When a (10-13) slab of W-Ru compound WRu3 [#194] is calculated with r2SCAN, the surface formation energy is 2.93 J/m^2.
We ran r2SCAN+rVV10 on a (10-17) slab of TlGe3SbTe5 [#160] and found that its surface formation energy is 0.38 J/m^2.
We ran r2SCAN on a (10-14) slab of uranium zirconium carbide UZrC2 [#166] and found that its surface formation energy is 1.48 J/m^2.
We ran r2SCAN on a (30-31) slab of Hf-Be compound HfBe5 [#191] and found that its surface formation energy is 2.87 J/m^2.
When the (100) surface of Sc2Ta3Ge4 [P21/c] is calculated with r2SCAN, the surface formation energy is 1.61 J/m^2.
When a (201) slab of hafnium titanium nitride HfTi4N4 [#12] is calculated with r2SCAN, the surface formation energy is 1.75 J/m^2.
When a (110) slab of Ag2HgGeTe2Se2 [#5] is calculated with r2SCAN+rVV10, the surface formation energy is 0.39 J/m^2.
We ran r2SCAN on the (103) surface of ZrCu6Si2 [P4/mmm] and found that its surface formation energy is 1.60 J/m^2.
We ran r2SCAN+rVV10 on a (110) slab of La-Sc-Au compound LaSc4Au5 [#123] and found that its surface formation energy is 1.30 J/m^2.
We ran r2SCAN+rVV10 on the (100) surface of Cd2Ga2Se5 [P21] and found that its surface formation energy is 0.38 J/m^2.
We ran r2SCAN on the (001) surface of Mn3As2 [C2/m] and found that its surface formation energy is 0.89 J/m^2.
When a (001) slab of lanthanum ruthenium telluride La5RuTe4 [#87] is calculated with r2SCAN, the surface formation energy is 0.46 J/m^2.